Calculated properties

r2SCAN predicts that orthorhombic HfTiMn3Ge4 [Fmm2, no. 42] (remark: doubtful) has a net magnetic moment μ of 0.62 μB per atom. HSE06+D3 predicts that monoclinic C8H8N2Se2 [C2/c, no. 15] (at 3 gigapascals) has an average volume per atom of 9.9 Å^3/atom. PBEsol+DMFT predicts that orthorhombic TiMnPdCd [Pmmm, no. 47] (-0.75% biaxial strain parallel to (010)) has a max. long-lived d moment (PM state) of 1.959 Bohr magnetons, a max. d-shell μ_inst of 2.697 Bohr magnetons and a quasiparticle mass renormalization of 3.215. SG4 gives orthorhombic ruthenium monoboride [Immm, no. 71] a calculated band gap of 0.00 eV. TPSS predicts that hexagonal Mg6MnAs2 [P-62m, no. 189] (+1.5% strain applied along the [0001] axis) has a calculated band gap of 0.00 eV. r2SCAN gives monoclinic ZnHgSSe [P2/m, no. 10] an electronic density of states near the Fermi level (within about 0.2 eV) of 0.260 states/eV per atom. AM05+U predicts that hexagonal neptunium(III) chloride [P63/m, no. 176] (+1.5% [0001] uniaxial strain, lateral dimensions fixed) has a net magnetic moment μ of 1.00 μB per atom. r2SCAN+D3(BJ) predicts that triclinic C38H52N2O2 [P-1, no. 2] has an average volume per atom of 8.4 Å^3/atom.